First-principles data

According to RPBE//r2SCAN+rVV10, the reaction O-H* + HfCp(NMe2)3 → O-Hf(NMe2)3* + CpH (first ligand exchange) on OH-terminated α-cristobalite SiO2(101), 4.9 single SiOH/nm² (periodic surface cell, 1.63 nm²) (remark: r2SCAN+rVV10 missed its lab check on barriers; a higher saddle may lie on the way; includes a rearrangement after desorption) has an energetic span of the reaction path, desorption included (largest rise from any state to a later one) of 1.55 eV.

According to ωB97M-V//r2SCAN+rVV10 with a CCSD(T) cluster correction, the reaction SiH4(g) + Cl* → H* + SiH3Cl(g) (exchange with a surface group; the two bonds swap partners) at a surface Si atom on Cl/Si(001)-(2×1) (periodic surface cell, 2.36 nm²) (remark: not checked against measurements; includes a rearrangement after desorption) has an energetic span of the reaction path, desorption included (largest rise from any state to a later one) of 1.72 eV.